H diffusion along the (20$\bar{2}$1)[1$\bar{2}$10] symmetric tilt grain boundary in hcp Ru
functional: r2SCAN
remark: this method missed its lab check
energy barrier for interstitial hydrogen migration parallel to [1$\bar{2}$10]: 0.10 eV
energy barrier for interstitial hydrogen migration parallel to [10$\bar{1}$$\bar{4}$]: 0.87 eV

SiO$_{2}$/GaN(1$\bar{1}$00) stack, Si atom (bonded to 3 O at 1.59 to 1.85 Å and 1 Ga at 2.51 Å; 1.8 Å from the defect's centre; 0.9 Å into the amorphous SiO2 from the interface) at an N vacancy (charge +1; 0.6 Å into the GaN from the interface) in a stack
functional: HSE06
remark: one small model of the interface; atoms move off their sites
silicon partial atomic charge (IAO scheme, ground state): 1.33 e

AlH(CH$_{3}$)$_{2}$* → Al(CH$_{3}$)$_{2}$* + H* step on Al-terminated Al$_{3}$Ti(110) at a CH$_{3}$CH(CH$_{3}$)O precoverage of 3.6 nm⁻², 1.4 nm² surface supercell
functional: harmonic transition-state theory on rev-vdW-DF2
remark: this method missed its lab check on clean surfaces' barriers; the layer rearranges into a higher form than its reference, and a lower one may exist; the barrier may be too low, as DFT didn't follow the whole path
log10 of the unblocked reaction probability per gas-surface encounter at 300 °C (no blocking by the layer): -6.0

amorphous Ga-Zn mixed oxide with a molar Ga-to-Zn ratio of 5:1, O atom (bonded to 2 Ga and 1 Zn; 3.53 Å from the defect) at interstitial H (charge -1; as a hydroxyl; nearest metals Ga at 2.4 Å, Ga at 2.5 Å, Ga at 2.9 Å, Ga at 3.0 Å and Ga at 3.2 Å)
functional: r2SCAN
remark: such values missed their lab check; a learned potential made the glass; metals trap two of the electrons; includes a lasting rearrangement of the glass; the sign means little, as η is near 1
¹⁷O quadrupolar coupling constant C_Q: -5.14 MHz
asymmetry parameter η of the electric field gradient tensor: 0.98

amorphous Ga-Zn mixed oxide with a molar Ga-to-Zn ratio of 1:5, O atom (bonded to 4 Zn at 1.93 to 2.08 Å), defect-free, melt-quenched sample 4
functional: r2SCAN
remark: such values missed their lab check; a learned potential made the glass
¹⁷O quadrupolar coupling constant C_Q: 3.88 MHz
asymmetry parameter η of the electric field gradient tensor: 0.83

diamond-cubic germanium (Fd$\bar{3}$m), Na at a substitutional site ($\mathrm{Na_{Ge}}$), q = -3, Na displaced from the lattice site on relaxation, similar to a vacancy–interstitial complex, without phonon–carrier scattering
functional: r²SCAN + T-matrix and Boltzmann transport
remark: this method missed its lab check on dopants that give free carriers; rough, as an atom is too loosely held to be harmonic
k$_{L}$ (300 K, defect conc. 1e17 cm⁻³): 60.2 W m⁻¹ K⁻¹
κ$_{ph}$ (T = 300 K, n$_{def}$ = 1 × 10¹⁸ cm⁻³): 58.4 W m⁻¹ K⁻¹
κ$_{ph}$ (T = 300 K, n$_{def}$ = 1 × 10¹⁹ cm⁻³): 47.9 W m⁻¹ K⁻¹
κ$_{latt}$(300 K) at a defect concentration of 1×10²⁰ cm⁻³: 24.1 W m⁻¹ K⁻¹

gaseous HfEt, name: ethylhafnium
functional: binary-encounter-Bethe (BEB) theory on Hartree-Fock orbitals with an ωB97M-V threshold
remark: not checked against measurements; its ionization threshold is unsure
rate coefficient for ionization by electron impact (Maxwell–Boltzmann distribution, k_BT_e = 2 eV): 2.8e-15 m³/s
rate coefficient for ionization by electron impact (Maxwell–Boltzmann distribution, k_BT_e = 3 eV): 1.1e-14 m³/s

isolated W adatom on a pseudomorphic Ru monolayer on Mo(110)
functional: r²SCAN+rVV10
remark: this method missed its lab check on metal adatoms; the added element's arrangement is assumed; one such structure, met by chance
adsorption energy of the atom from vacuum, after it has incorporated into or reconstructed the surface: -6.968 eV

amorphous Ga-Zn mixed oxide with a molar Ga-to-Zn ratio of 2:1, O atom (bonded to 2 Ga; 3.03 Å from the defect) at an O vacancy holding two H (charge 0; as two H on metals; the missing O was bonded to 2 Ga and 1 Zn; nearest metals Ga at 2.0 Å, Zn at 2.0 Å, Ga at 2.3 Å, Ga at 3.2 Å and Ga at 3.2 Å)
functional: HSE06 on r²SCAN geometries
remark: such values missed their lab check; a learned potential made the glass
¹⁷O quadrupolar coupling constant C_Q: -5.75 MHz

β-Si3N4 (P63/m), C on Si's site next to C on Si's site, net spin 1 μB at charge -1 and 0 μB at charge -2, in a metastable form at charge -1
functional: HISS
remark: one charge is never the lowest (negative U); this method missed its lab check
(-/2-) level relative to the valence band maximum: 1.95 eV
(-/2-) level's depth below the conduction band minimum: 4.67 eV

BN (F-43m), C on B's site, charge +1, Td symmetry, atom: the defect's C, with 4 N as neighbours
functional: r2SCAN
ω$_{E}$ (stiffest axis, all other atoms clamped): 953 1/cm
ν̃_E (intermediate-stiffness axis, all other atoms fixed): 950 1/cm
ν̃_E (softest axis, all other atoms fixed): 942 1/cm

the reaction AlH(acac)* → AlH* + acac* on Pt(111), acac: acetylacetonate
functional: rev-vdW-DF2
remark: this method missed its lab check; a pose with a barely broken bond is lower; DFT didn't follow the whole path
E$_{a}$ from the adsorbed reactant: 1.38 eV

Zr-substituted cubic SrTiO$_{3}$ (Pm-3m) ([Zr] = 6.2×10²⁰ cm⁻³, 3.7% of Ti sites), neutral dopants arranged periodically, fixed undoped r2SCAN cell, without spin-orbit interaction
functional: LAK on r²SCAN geometries
remark: not checked against measurements; forms that distort the whole host were lower
doping-induced shift of the lowest level of the split conduction band edge: 0.020 eV
spectral weight of the lowest level of the split conduction band edge: 89 %
shift of the second-lowest split CBM level upon doping: 0.233 eV
Bloch spectral weight of the next-to-lowest level of the split CB edge: 10 %

added Mo atom in a-As$_{2}$Se$_{3}$, charge state +4, E$_{F}$ at midgap, averaged over the lowest-energy site of each cell
functional: HSE06 on r²SCAN geometries
remark: not checked against measurements; a learned potential made the glass; the guest binds to a flaw of the glass in some cells
solution energy with a gas-phase Mo atom as reference: -2.73 eV

c-indium oxide, Hf-vacancy pair ($\mathrm{Hf_{In}}$–$\mathrm{Vac_{In}}$), charge -1, spin 1/2, on the In site with 6 O at a mean 2.18 Å and the In site with 6 O at a mean 2.19 Å, about C1 symmetry, nucleus: O with 4 In at 2.16 to 2.22 Å, 2.66 Å from the atom with the most spin
functional: r²SCAN on HSE06 geometries
remark: this charge is never the stable one; the sign means little, as η is near 1
¹⁷O quadrupole coupling constant: -1.46 MHz

α-cristobalite SiO$_{2}$(101) slab with single (Q3) silanols at a coverage of 4.9 nm⁻², O atom (in C3H9O4Si; bonded to O and C) of the adsorbed product of the step O-SiHMe(OEt)* + O3 → O-SiH(OEt)(OOOMe)* (earlier: SiHMe(OEt)2 binds at O-H and loses OEt as EtOH), at a coverage of 0.61/nm²
functional: PBEsol ΔSCF on r²SCAN+rVV10 geometries
remark: not checked against measurements; the product may have lower forms; less sure, as electrons probably drifted into a level that the hole pulls down
BE(O 1s) − BE(O 1s, O bonded to O in O$_{3}$ gas): -2.11 eV